| crystal | symmetry | system | method | result |
|---|---|---|---|---|
| La3Te2S | P-3m1 | P substituting for Te, 1 in 8 | BEEF-vdW | D(E) averaged from about 0.4 eV below to about 0.4 eV above E_F 0.723 states/eV per atom |
| CuP₄ | P2₁/c, no. 14 | (010) face, 4.8 Å thick | DFT-HSE06 | theoretical VBM–CBM gap 0.00 eV |
| Sc₅Pd₂As | Fmmm, no. 69 | neutral Scᵢ defect, 32-atom supercell, elemental reference states | DFT-r2SCAN | E_form 3.07 eV |
| Ca₂Cu₂Ga | - | slab model of the (100) surface, thickness ~8 Å, Mg replacing the outermost Ca atoms | DFT-HSE06 | work function 4.16 eV |